Simulation summary

* pre-reaction complex of the gas-phase abstraction Sb(N(CH3)2)3 + H → Sb(CH3NCH2)(N(CH3)2)2 + H2, S = 1/2: ωB97M-V//ωB97X-D3(BJ) (remark: not checked against measurements) enthalpy relative to the separated reactants at 298 K -36.9 kJ mol⁻¹
* Ge(111) with a monolayer of H (one on each outermost Ge atom), etch step (*Ge)3GeH + F2(g) → (*Ge)2GeHF + *GeF (F2 breaking the Ge-Ge back bond), 1.25 nm² surface cell: r2SCAN+rVV10 product Ge–F bond length (shorter of the two newly formed bonds) 1.78 Å, d(Ge-F) of the newly formed bond in the product, longer of two 1.82 Å
* amorphous In-Ga oxide (In:Ga = 1:1), In atom (bonded to 5 O; 3.99 Å from the defect) at interstitial H (charge -1; as H on metal; nearest metals Ga at 1.5 Å, In at 2.0 Å, In at 2.8 Å, Ga at 3.1 Å and In at 3.5 Å): r²SCAN (remark: such values missed their lab check, which had only other elements; a learned potential made the glass; usually not the lowest form at this charge) ¹¹⁵In NQCC (C_Q) 158 MHz, asymmetry parameter η of the electric field gradient tensor 0.40
* HfO2:Mg (Pca2₁, 6.25% cation-site substitution, 3.12% of O sites vacant for charge balance), single-domain (111) epitaxial film at -2% in-plane biaxial strain, single Hf30Mg2O62 SQS, 1 ∥ long axis, 3 ∥ polarization defined relative to the fluorite phase: r2SCAN+rVV10 clamped-ion piezoelectric coefficient e33 0.53 C m⁻², e33 (internal-strain contribution) -1.76 C m⁻², frozen-ion elastic constant C33 475 GPa
* amorphous SiO2 with 1.4 free OH per nm², etch step (*O)2SiF2 + HCl(g) → (*O)SiClF2 + *OH (HCl breaking the Si-O back bond; once the site has reacted with 1 HF), at the Si that starts bonded to F at 1.58, F at 1.58, O at 1.59 and O at 1.61 Å, whose 1.59 Å bond breaks, 1.45 nm² cell: HSE06-D3(BJ)//r2SCAN+rVV10 (remark: not checked against measurements; one patch of a glass that a learned potential made; one site of one small amorphous model; the surface is metastable, as it has a lower form) adsorption energy E_ads before reaction (negative = exothermic) -0.38 eV, product energy relative to the separated reactants 0.20 eV, reaction energy at the most favourable site found (product relative to separated reactants) -0.39 eV
* regular bond between Al and O near the interface of amorphous Al2O3 on monolayer MoS2, 2.1 Å into the amorphous Al2O3 from interface 1, total charge 0, reaction: Al-O + H2 → Al-H + H-O: HSE06+D3(BJ) (remark: one path at one site in one model; may include a change elsewhere in the stack; not checked against measurements) energy of the initial state with respect to the neutral site plus free H2 0.71 eV, energy at the top of the minimum-energy path relative to the unreacted neutral site and isolated H2 2.33 eV
* (111) surface of cubic bixbyite Y2O3, initially clean, following adsorption of 9.3 HCl nm⁻², removal of one surface atom as H2O(g), 1.94 nm² surface cell: RPBE//r2SCAN+rVV10 (remark: not checked against measurements; a rebuilt layer, which a real surface needn't reach; an upper bound) minimum removal energy over the sites sampled, any ligands coming from the surface 0.41 eV
* amorphous In-Ga oxide (In:Ga = 2:1), O atom (bonded to 3 In; 3.51 Å from the defect) at interstitial H (charge -1; as a hydroxyl; nearest metals In at 2.5 Å, Ga at 2.6 Å, In at 2.6 Å, In at 2.7 Å and In at 3.3 Å): r²SCAN (remark: such values missed their lab check; a learned potential made the glass; metals trap two of the electrons, and in HSE06 such forms are almost never as stable as charge +1) ¹⁷O quadrupole coupling constant (C_Q) 4.32 MHz, asymmetry parameter η of the electric field gradient tensor 0.39
* alpha-aluminum oxide [No. 167], Hf incorporated on the Al sublattice adjacent to Si incorporated on the Al sublattice, charge -1, spin 1/2, about C3 symmetry, nucleus: Hf with 6 O at 1.99 to 2.22 Å, part of the defect, 2.66 Å from the atom with the most spin: r2SCAN on HSE06 geometries (remark: this charge is never the stable one; the isotropic part lacks core polarization) ¹⁷⁷Hf isotropic hyperfine parameter a_iso 25.4 MHz, ¹⁷⁷Hf anisotropic hyperfine parameter b (A∥ = a + 2b) 1.32 MHz
* extra Co atom in ordinary-density amorphous SiO2 built by bond switching, q = 0 e, averaged over the simulation cells: DD-PBE0 on r2SCAN geometries (remark: not checked against measurements; the glass is a bond-switching model; an electronic state is unsure) migration energy barrier to a distance of 10 Å, referenced to the lowest site 0.83 eV
* elementary step Si2Cl6* → 2 SiCl3* on a tetragonal MoSi2(112) slab with Si termination and 12.1 F/nm² preadsorbed, surface cell area 1.24 nm²: RPBE//rev-vdW-DF2 (remark: the surface itself rearranges; may include a further rebuilding of the surface; only an estimate, as no saddle converged) transition-state energy referenced to the vapour-phase reactant 2.92 eV
* Ru1 Ti1 [No. 221], vacancy-assisted Mg migration, Ti-site substitutional–vacancy pair, vacancy also on the Ti site: r²SCAN (remark: this method missed its lab check; may not be converged with the cell's size; an upper bound) Ea for diffusion at constant cv 2.88 eV